Formula, Symmetry, System, Method, ΔH_f [eV per atom]
Mo4Se7S, R3m, "sheet, 1 layer", PBE+D3(BJ), -0.62
rhombohedral ordered Sn0.25Ge0.75I2, #166, -, LDA, -0.72